Within PBEsol with a finer k-mesh on r2SCAN+rVV10 geometries, a short-circuited V(001)/PbZr0.5Ti0.5O3(001)/V(001) capacitor with a tetragonal P4mm film (16 cation planes thick, ending in (Zr,Ti)O2 below and PbO above, ordered alloy, bcc V strained to fit the film, single domain) (remark: not checked against measurements; the electrode is strained by up to 5.3%; an interface reacted; an energy is sensitive to spin) is found to have a ΔE (P_up state minus P_down state) of 1.05 J/m². a shorted capacitor of wurtzite Al0.67Sc0.33N (0001) on Mo(110) and under Ti-ended TiN(111) (8 cation planes thick, ordered alloy with zigzag chains of the rarer cation, bcc Mo and rock-salt TiN strained to fit the film, abrupt single-domain model) was studied in PBEsol with a finer k-mesh on r2SCAN+rVV10 geometries (remark: not checked against measurements; the top electrode is strained by up to 5.6%), where its ΔE (P_up state minus P_down state) equals 0.88 J/m². a ferroelectric o-phase (Pca21) Hf0.5Zr0.5O2 (001) layer between two grounded O-terminated IrO2 (100) contacts (8 cation planes thick, ordered alloy, rutile IrO2 strained to fit the film, abrupt single-domain model, polarization counted from cubic fluorite, with 1/2 O added and 1/2 H added for each outermost cation at its top interface) was studied in r2SCAN+rVV10 (remark: not checked against measurements), where its ΔE (P_up state minus P_down state) equals -0.84 J/m² and its first-order offset voltage applied to the top electrode to make P_up and P_down equally stable equals 1.03 V. Within PBEsol with a finer k-mesh on r2SCAN+rVV10 geometries, a shorted capacitor of wurtzite AlN (0001) on Pt(111) and under Ti-ended TiN(111) (8 cation planes thick, fcc Pt and rock-salt TiN strained to fit the film, abrupt single-domain model) (remark: not checked against measurements; an electrode reconstructed) is found to have a ΔE (P_up state minus P_down state) of 3.21 J/m². Within PBEsol with a finer k-mesh on r2SCAN+rVV10 geometries, a shorted capacitor of polar (Pca21) ZrO2 (001) between Ti-ended TiN(111) electrodes (8 cation planes thick, rock-salt TiN strained to fit the film, abrupt single-domain model, polarization counted from cubic fluorite, with 1 O added for each outermost cation at its top interface) (remark: not checked against measurements) is found to have a ΔE (P_up state minus P_down state) of -0.30 J/m². Within PBEsol with a finer k-mesh on r2SCAN+rVV10 geometries, the short-circuited Mo(110)/Pca2_1-ZrO2(001)/Mo(110) heterostructure (8 cation planes thick, bcc Mo strained to fit the film, abrupt single-domain model, polarization counted from cubic fluorite, with 1/2 O removed for each outermost cation at its top interface) (remark: not checked against measurements) is found to have a ΔE (P_up state minus P_down state) of 0.05 J/m². Within PBEsol with a finer k-mesh on r2SCAN+rVV10 geometries, a polar orthorhombic Hf0.5Zr0.5O2(001) thin film (space group Pca2_1) with silicon-terminated CoSi2(001) top and bottom electrodes shorted together (8 cation planes thick, ordered alloy, fluorite-type CoSi2 strained to fit the film, abrupt single-domain model, polarization counted from cubic fluorite, with 1/2 O added and 1/2 H added for each outermost cation at its top interface) (remark: not checked against measurements; the electrode is strained by up to 5.1%; an electrode reconstructed) is found to have a ΔE (P_up state minus P_down state) of 0.34 J/m². Within PBEsol with a finer k-mesh on r2SCAN+rVV10 geometries, a shorted capacitor of wurtzite Al0.67Sc0.33N (0001) between Mo(110) electrodes (8 cation planes thick, ordered alloy with zigzag chains of the rarer cation, bcc Mo strained to fit the film, abrupt single-domain model, with Nb in place of the metal of the electrode's first plane at its top interface) (remark: not checked against measurements) is found to have a ΔE (P_up state minus P_down state) of 0.41 J/m². a slab of hexagonal wurtzite AlN(0001) in contact on both sides with the (0001) surface of short-circuited ruthenium electrodes (8 cation planes thick, hcp Ru strained to fit the film, abrupt single-domain model, with 1/3 H added for each outermost cation at its top interface) was studied in r2SCAN+rVV10 (remark: not checked against measurements), where its ΔE (P_up state minus P_down state) equals -0.40 J/m² and its first-order offset voltage applied to the top electrode to make P_up and P_down equally stable equals 0.15 V. Within LDA on r2SCAN+rVV10 geometries, a short-circuited Ag(001)/PbZr0.5Ti0.5O3(001)/Ag(001) capacitor with a tetragonal P4mm film (16 cation planes thick, ending in (Zr,Ti)O2 below and PbO above, ordered alloy, fcc Ag strained to fit the film, single domain) (remark: not checked against measurements; an interface reacted) is found to have a ΔE (P_up state minus P_down state) of -0.94 J/m². a short-circuited Ir(001)/PbTiO3(001)/Ir(001) capacitor with a tetragonal P4mm film (16 cation planes thick, ending in TiO2 below and PbO above, fcc Ir strained to fit the film, abrupt single-domain model) was studied in PBEsol on r2SCAN+rVV10 geometries (remark: not checked against measurements), where its ΔE (P_up state minus P_down state) equals -0.93 J/m². an MFM capacitor at 0 V (ferroelectric: Pca21 Hf0.5Zr0.5O2 (111), both electrodes: Rh (111)) (6 cation planes thick, ordered alloy, fcc Rh strained to fit the film, abrupt single-domain model, polarization counted from cubic fluorite, with 1 O added for each outermost cation at its top interface) was studied in spin-polarized r2SCAN+rVV10 on geometries relaxed without spin (remark: not checked against measurements), where its ΔE (P_up state minus P_down state) equals -0.62 J/m².